Simulation summary

Compound	Space group	Case	Theory	Remark	⁹¹Zr anisotropic hyperfine coupling constant b (A∥ = a + 2b) [MHz]
monoclinic ZrO2	P21/c	Os on Zr's site, charge 0, spin 1, about C1 symmetry, nucleus: Zr with 7 O at 2.05 to 2.26 Å, 3.19 Å from the atom with the most spin	HSE06	hardly checked against measurements for such a metal; the isotropic part lacks core polarization	-0.80